Calculated properties

formula, symmetry, system, method, remark, result
cubic Cs₂MoNaF₆, No. 225, -, GGA-PBE, without LO-TO splitting, highest zone-center phonon frequency 481 cm⁻¹
rhombohedral Y₃AlO₆, No. 146, -, SevenNet-l3i5+D3(BJ) (machine-learned potential), without LO-TO splitting, highest zone-center phonon frequency 637 cm⁻¹
tetragonal NiCuAl₂, No. 99, -, revTPSS, -, density of states within about 0.2 eV of the Fermi level 0.313 states/eV per atom; mean Fermi velocity 6.599 10⁵ m/s
tetragonal InScN₂, No. 123, -, r²SCAN, -, mean electron effective mass 0.12 electron masses
tetragonal MgEu₂Hg₂, No. 127, -, PBE+U, -, formation energy -0.4 eV per atom
hexagonal La₂SnN₂S₂, No. 187, at 2 GPa, revPBE+D3(BJ), -, volume 20 Å³ per atom
YAgOSe, R3m, at 8 GPa, GGA-PBEsol, -, computed smallest direct gap 0.774 eV
CrNiSb, P-62m, +1% biaxial strain in the (0001) plane, GGA-PBEsol, doubtful, density of states within about 0.2 eV of the Fermi level 0.411 states/eV per atom; spin polarisation near the Fermi level 4.81 %